Calculated properties

PBE+D3(BJ) gives WPCl [P-6m2] a volume of 16.9 Å³/atom.
DFT-PBE gives TaSiAs [P4/nmm] a formation energy of -0.51 eV/atom.
PET-OMat-S (machine-learned potential) predicts that Ti₃SiSe₈ [C2/m] (-1.6% (100) biaxial strain) has an energy relative to the unstrained cell of 3.977 meV/atom and a mean in-plane stress, positive in tension of -1.870 GPa.
DFT (r2SCAN) predicts that HZO (HfZrO₄) [I4₁/a] (+2% (001) biaxial strain) has a volume of 11.5 Å³/atom.
DFT-PBEsol gives Ni2PdIn3 [Cmmm] (+3% biaxial strain in the (001) plane, other dimensions held) a density of states within about 0.2 eV of the Fermi level of 0.548 states/eV per atom, an energy relative to the unstrained cell of 26.14 meV/atom and a mean in-plane stress, positive in tension of 7.162 GPa.
GLLB-SC gives GeO2 [R32] a calculated smallest direct gap of 5.978 eV. Measurements on GeO2 (rutile, P42/mnm) find a band gap of 4.68 eV.
GFN1-xTB (tight binding) predicts that SiGe₇ [Amm2] (-1% uniaxial deformation along [010]) has a volume of 23.9 Å³/atom.
PBE0 predicts that Cd₂AsCl [P3m1] (-3.6% (0001) biaxial strain) has a calculated band gap of 0.00 eV.
DFT-PBEsol predicts that Hf₂N₂S [P-3m1] has a lowest optical phonon at the zone centre (negative if imaginary) of 120.4 cm⁻¹, a mean electronic relative permittivity of 8.883 and a long-wavelength refractive index (mean over directions) of 2.981.
DFT (r2SCAN) gives SnSiO₄ [Ima2] an electron effective mass of 0.72 m_e.
PW91 predicts that SiIn [P6₃mc] (remark: doubtful: it includes the strain energy of another functional's geometry) has an energy relative to the I-4m2 structure of 43.71 meV/atom.
optB88-vdW gives magnesium oxide (MgO) [P4/mmm] a highest zone-centre vibration of the computed cell of 635.3 cm⁻¹.